DFT results

When SrPd₂Bi₂ (P2₁/m) (r²SCAN geometry, b < a < c setting) is calculated with HSE06 + Boltzmann transport with a constant mean free path (remark: the same calculation in r2SCAN missed its lab check; without dispersion, so weakly bound layers or chains may lie too far apart; a component's sign depends on the scattering that is assumed; so anisotropic that a polycrystal's value can lie far from the mean), the ordinary weak-field Hall coefficient at 295 K (negative if electron-like) (averaged over directions) is 1.06 ×10⁻¹⁰ m³/C. When Li₈Pb₃ (R3̄m) (after r2SCAN structural relaxation) is calculated with HSE06 + Boltzmann transport with a constant mean free path (remark: the same calculation in r2SCAN missed its lab check; so anisotropic that a polycrystal's value can lie far from the mean), the ordinary weak-field Hall coefficient at 295 K (negative if electron-like) (field along a) is -0.343 ×10⁻¹⁰ m³/C, the ordinary weak-field Hall coefficient at 295 K (negative if electron-like) (field along c) is 3.23 ×10⁻¹⁰ m³/C and the ordinary weak-field Hall coefficient at 295 K (negative if electron-like) (averaged over directions) is 0.847 ×10⁻¹⁰ m³/C.